- titanium [P6_3/mmc, hexagonal], Re replacing Ti at the I2 fault, (0001) plane,: r2SCAN nearest-neighbour distance of Re at the site closest to the fault plane 2.818 Å, shortest interatomic distance to Re at a site far from the fault 2.642 Å, defect relaxation volume away from the fault, in the bulk-like region -4.0 Å^3
- ruthenium metal [P6_3/mmc, hexagonal], Re substituting for Ru at an ⟨a⟩-type edge dislocation on the prismatic plane, Burgers vector b = 1/3⟨11-20⟩, dislocation line ∥ [0001], glide plane (1-100), defect spacing along the line 8.5 Å: PBEsol shortest interatomic distance to Re in the bulk crystal 2.63 Å, net charge on the rhenium atom from Löwdin population analysis, in the bulk 0.23 e